According to r²SCAN+D3(BJ), Cl substituting for S (ClS) (site 3 of 3) in Pt2Ti2S3Se5 (Pm) (with 8.33% chlorine) has a cell parameter a of 6.193 Å, a length of lattice vector b of 3.575 Å, a length of lattice vector c of 11.26 Å, an average distance from the dopant site to its 3 nearest neighbors of 2.524 Å and a volumetric strain based on volume per atom of -0.311 %.